DFT results

crystal  space group  theory  bulk modulus B0 [GPa]
hexagonal PtAg2Cu3  P-6m2, no. 187  DFT (PBEsol)  162
orthorhombic Sc2S2Se  Immm, no. 71  PET-OMAD-S (machine-learned potential)  54